r²SCAN predicts that Sr2Pd2ZnGa in Ibam has a partial DOS of Sr 4d states at E_F per eV and Sr atom of 0.58, a partial DOS of Pd 4d states at E_F per eV and Pd atom of 0.17, a partial DOS of Zn 3d states at E_F per eV and Zn atom of 0.007, a partial DOS of Ga 4s states at E_F per eV and Ga atom of 0.067 and a partial DOS of Ga 4p states at E_F per eV and Ga atom of 0.75.

r²SCAN predicts that Al3ZnPt4Y2 in No. 115 has a partial DOS of Y 4d states at E_F per eV and Y atom of 0.79, a partial DOS of Pt 5d states at E_F per eV and Pt atom of 0.20, a partial DOS of Zn 3d states at E_F per eV and Zn atom of 0.014 and a partial DOS of Al 3p states at E_F per eV and Al atom of 0.46.

r2SCAN+rVV10 predicts that Au4Ba3P2 in No. 12 has a partial DOS of Ba 5d states at E_F per eV and Ba atom of 0.18, a partial DOS of Au 5d states at E_F per eV and Au atom of 0.048 and a partial DOS of P 3p states at E_F per eV and P atom of 0.22.

r²SCAN gives Mo6W3V2Ta in No. 65 a partial DOS of Ta 5d states at E_F per eV and Ta atom of 0.31, a partial DOS of V 3d states at E_F per eV and V atom of 0.49, a partial DOS of W 5d states at E_F per eV and W atom of 0.25 and a partial DOS of Mo 4d states at E_F per eV and Mo atom of 0.31.

r²SCAN gives AlFe2Y2 in No. 71 a partial DOS of Y 4d states at E_F per eV and Y atom of 0.52, a partial DOS of Fe 3d states at E_F per eV and Fe atom of 0.61 and a partial DOS of Al 3p states at E_F per eV and Al atom of 0.59.

r²SCAN gives Sn6EuNa8 in No. 11 a partial DOS of Eu 5d states at E_F per eV and Eu atom of 0.20, a partial DOS of Eu 4f states at E_F per eV and Eu atom of 0.39, a partial DOS of Sn 5s states at E_F per eV and Sn atom of 0.025 and a partial DOS of Sn 5p states at E_F per eV and Sn atom of 0.24.

r²SCAN predicts that Rh5Be6Zn in Immm has a partial DOS of Rh 4d states at E_F per eV and Rh atom of 0.33 and a partial DOS of Zn 3d states at E_F per eV and Zn atom of 0.013.

r²SCAN predicts that Sr3Au2Ga4 in C2/m has a partial DOS of Sr 4d states at E_F per eV and Sr atom of 0.37, a partial DOS of Au 5d states at E_F per eV and Au atom of 0.085, a partial DOS of Ga 4s states at E_F per eV and Ga atom of 0.031 and a partial DOS of Ga 4p states at E_F per eV and Ga atom of 0.60.

r²SCAN predicts that BiSnNb6 in No. 200 has a partial DOS of Nb 4d states at E_F per eV and Nb atom of 1.32, a partial DOS of Sn 5s states at E_F per eV and Sn atom of 0.033, a partial DOS of Sn 5p states at E_F per eV and Sn atom of 0.26, a partial DOS of Bi 6s states at E_F per eV and Bi atom of 0.021 and a partial DOS of Bi 6p states at E_F per eV and Bi atom of 0.14.

r²SCAN predicts that Pt2W3N in No. 213 has a partial DOS of W 5d states at E_F per eV and W atom of 0.27, a partial DOS of Pt 5d states at E_F per eV and Pt atom of 0.18 and a partial DOS of N 2p states at E_F per eV and N atom of 0.055.

r²SCAN predicts that PtRh9Ru2 in No. 123 has a partial DOS of Ru 4d states at E_F per eV and Ru atom of 1.33, a partial DOS of Rh 4d states at E_F per eV and Rh atom of 1.03 and a partial DOS of Pt 5d states at E_F per eV and Pt atom of 0.73.

r²SCAN predicts that Ti4BTe2 in No. 87 has a partial DOS of Ti 3d states at E_F per eV and Ti atom of 0.46, a partial DOS of B 2p states at E_F per eV and B atom of 0.041, a partial DOS of Te 5s states at E_F per eV and Te atom of 0.004 and a partial DOS of Te 5p states at E_F per eV and Te atom of 0.039.

r²SCAN gives Ba3Pd3Pt in C2/m a partial DOS of Ba 5d states at E_F per eV and Ba atom of 0.30, a partial DOS of Pd 4d states at E_F per eV and Pd atom of 0.17 and a partial DOS of Pt 5d states at E_F per eV and Pt atom of 0.39.

r²SCAN predicts that Zn2Sc6CO in No. 225 has a partial DOS of Sc 3d states at E_F per eV and Sc atom of 0.35, a partial DOS of Zn 3d states at E_F per eV and Zn atom of 0.007, a partial DOS of C 2p states at E_F per eV and C atom of 0.012 and a partial DOS of O 2p states at E_F per eV and O atom of 0.003.

r²SCAN gives Ru2GeSi in No. 123 a partial DOS of Ru 4d states at E_F per eV and Ru atom of 0.15, a partial DOS of Ge 4s states at E_F per eV and Ge atom of 0.062, a partial DOS of Ge 4p states at E_F per eV and Ge atom of 0.057 and a partial DOS of Si 3p states at E_F per eV and Si atom of 0.062.

r²SCAN gives GaPtScY in No. 38 a partial DOS of Y 4d states at E_F per eV and Y atom of 0.76, a partial DOS of Sc 3d states at E_F per eV and Sc atom of 0.74, a partial DOS of Pt 5d states at E_F per eV and Pt atom of 0.18, a partial DOS of Ga 4s states at E_F per eV and Ga atom of 0.020 and a partial DOS of Ga 4p states at E_F per eV and Ga atom of 0.71.